Simulation summary

Q: What does PBEsol give for the monoclinic gadolinium orthoniobate(0 1 0) surface (space group P2/c) (t_film = 10.9 Å)?
A: The ionisation energy is 6.99 eV.

Q: What does r²SCAN give for the tetragonal FrInO2(1 1 0) surface (space group I-42d) (t_film = 11.2 Å)?
A: The ionisation energy is 4.61 eV.

Q: What does HISS give for a (100) thin film of SrInAlTe4 (~12 Å thick, indexed on the ordered crystal's axes, outermost Te replaced by Se)?
A: The ionisation energy is 6.18 eV.

Task: estimate the r²SCAN result for the (010) surface of Ca2PbSnO6 (space group P21/c) (8.7 Å film).
Answer: ionisation energy 6.40 eV

Q: What does LAK give for the orthorhombic Hg2SeTe(1 0 0) surface (space group Pmn21) (t_film = 13.4 Å)?
A: The ionisation energy is 5.18 eV.

Q: What does BEEF-vdW give for the monoclinic Y2PbTe4(0 0 1) surface (space group C2/m) (t_film = 13.6 Å)?
A: The ionisation energy is 5.57 eV.

Q: What does PBEsol give for the trigonal Cu2AsCl(11-20) surface (space group P3m1) (t_film = 5.0 Å)?
A: The ionisation energy is 4.90 eV.

Task: estimate the PBEsol result for the rhombohedral KLiTlSb(11-20) surface (space group R3m) (t_film = 9.4 Å).
Answer: ionisation energy 3.47 eV

Task: estimate the HISS result for the rhombohedral RbGdO2(11-20) surface (space group R-3m) (t_film = 5.3 Å).
Answer: ionisation energy 4.10 eV

Task: estimate the optB88-vdW result for the tetragonal K5HBr4(1 1 0) surface (space group I4/mmm) (t_film = 13.0 Å).
Answer: ionisation energy 4.22 eV

Q: What does HSE06 give for a (001) thin film of CeTeCl (around 8 Å in thickness)?
A: The ionisation energy is 6.31 eV.

Q: What does TASK give for the β-zinc molybdenum oxide(1 1 0) surface (t_film = 3.6 Å)?
A: The ionisation energy is 7.86 eV.

Task: estimate the HSE06+D3 result for a two-dimensional structure of monoclinic Sb2STe2 (space group Pm) (1L nanosheet) (remark: doubtful).
Answer: ionisation energy 5.66 eV

Task: estimate the PBEsol result for the (100) surface of Hg2Zn3S4Se (space group I-4m2) (3.9 Å film).
Answer: ionisation energy 5.62 eV

Task: estimate the MS1 result for the (001) surface of scheelite LuNbO4 (space group I41/a) (8.1 Å film).
Answer: ionisation energy 7.48 eV

Task: estimate the PBEsol result for the orthorhombic Hf2N2Se(1 0 0) surface (space group Immm) (t_film = 12.4 Å).
Answer: ionisation energy 4.07 eV